First-principles data

Formula; Space group; Theory; Average of the 12 shortest interatomic distances from the Li site [Å]
Cu3AuLi6; C2; r²SCAN; 2.690